Calculated properties

Q: What does HSE06 (partly with r2SCAN force constants) + T-matrix and Boltzmann transport give for an iron interstitial defect in β-gallium(III) oxide (defect conc. 1E20/cm3, q = +3, 5 unpaired e⁻, directional avg., excl. free-carrier scattering) (remark: the same calculation in r2SCAN missed its lab check on dopants that give free carriers; the defect's scattering is probably a little low; leaves out scattering by the defect's spin or reorientation; rough, as a distortion around the defect is nearly unstable)?
A: The lattice thermal conductivity κL at 200 K is 14.9 W/m·K, the lattice thermal conductivity κL at 400 K is 8.41 W/m·K and the lattice thermal conductivity κL at 600 K is 6.07 W/m·K.

Task: estimate the r2SCAN + T-matrix and Boltzmann transport result for a manganese interstitial defect in zinc-blende gallium(III) arsenide (F-43m) (charge state +2, 5 unpaired electrons, free-carrier scattering neglected, defect concentration 1 × 10²⁰ cm⁻³) (remark: this method missed its lab check on dopants that give free carriers; the defect's scattering is probably a little low; leaves out scattering by the defect's spin or reorientation).
Answer: lattice thermal conductivity κL at 200 K 43.5 W/m·K, lattice thermal conductivity κL at 400 K 23.2 W/m·K and lattice thermal conductivity κL at 600 K 15.7 W/m·K

Task: estimate the PBEsol (partly with r2SCAN force constants) + T-matrix and Boltzmann transport result for an aluminum interstitial defect in magnesia (Fm-3m) (net charge +1 per defect, number density 1 x 10^20/cm^3, scattering by free charge carriers excluded) (remark: the same calculation in r2SCAN missed its lab check on dopants that give free carriers; the defect's scattering is probably a little low).
Answer: lattice thermal conductivity κL at 200 K 40.4 W/m·K, lattice thermal conductivity κL at 400 K 24.4 W/m·K and lattice thermal conductivity κL at 600 K 17.4 W/m·K

Task: estimate the r2SCAN + T-matrix and Boltzmann transport result for a carbon interstitial defect in cubic indium(III) phosphide (F-43m) (charge q = 0, 2S = 2, n_def = 1×10²⁰ cm⁻³) (remark: this method missed its lab check; leaves out scattering by the defect's spin or reorientation; rough, as an atom is too loosely held to be harmonic).
Answer: lattice thermal conductivity κL at 200 K 32.0 W/m·K, lattice thermal conductivity κL at 400 K 18.0 W/m·K and lattice thermal conductivity κL at 600 K 12.6 W/m·K

Task: estimate the HSE06 (partly with r2SCAN force constants) + T-matrix and Boltzmann transport result for an iron substitutional on aluminum in sapphire (aluminum oxide) (defect conc. 1E20/cm3, q = +1, 2 unpaired e⁻, directional avg., excl. free-carrier scattering) (remark: the same calculation in r2SCAN missed its lab check on dopants that give free carriers; the defect's scattering is probably a little low; leaves out scattering by the defect's spin or reorientation; the change in the bonds probably reaches beyond the atoms calculated).
Answer: lattice thermal conductivity κL at 200 K 58.3 W/m·K, lattice thermal conductivity κL at 400 K 23.5 W/m·K and lattice thermal conductivity κL at 600 K 15.4 W/m·K

Q: What does r2SCAN + T-matrix and Boltzmann transport give for Ga on Be's site in wurtzite BeO (P63mc) (charge -1, no free-carrier scattering, 1e20 defects/cm³, averaged over directions) (remark: this method missed its lab check on dopants that give free carriers; the defect's scattering is probably a little low)?
A: The lattice thermal conductivity κL at 200 K is 126 W/m·K, the lattice thermal conductivity κL at 400 K is 95.6 W/m·K and the lattice thermal conductivity κL at 600 K is 74.6 W/m·K.

Q: What does PBEsol (partly with r2SCAN force constants) + T-matrix and Boltzmann transport give for a substitutional calcium impurity in cubic diamond (carbon) (neutral point defects, number density 1·10²⁰ cm⁻³) (remark: the same calculation in r2SCAN missed its lab check; rough, as its electronic state depends on the k-points; the force constants are rough; sensitive to a small gap between the defect's levels)?
A: The lattice thermal conductivity κL at 200 K is 826 W/m·K, the lattice thermal conductivity κL at 400 K is 408 W/m·K and the lattice thermal conductivity κL at 600 K is 357 W/m·K.

Task: estimate the r2SCAN + T-matrix and Boltzmann transport result for Cr on Si's site in 3C-SiC (F-43m) (charge +1, 1 unpaired electron, no free-carrier scattering, 1e20 defects/cm³) (remark: this method missed its lab check on dopants that give free carriers; the defect's scattering is probably a little low; leaves out scattering by the defect's spin or reorientation; may not be converged in the phonon mesh).
Answer: lattice thermal conductivity κL at 200 K 442 W/m·K, lattice thermal conductivity κL at 400 K 211 W/m·K and lattice thermal conductivity κL at 600 K 144 W/m·K